{"compound": "MgAgIn", "space_group": "No. 216", "method": "LDA", "theoretical E_g [eV]": 0.00}